First-principles data

crystal & space group & system & theory & band gap (+) or band overlap (−) of the band structure used, in HSE06 with SOC [eV] \\
\hline
ZnS & P6222 & temperature: 600, bands: hse06, doping: 20 & r²SCAN's bands fitted to HSE06's (with spin-orbit coupling) & 2.89 \\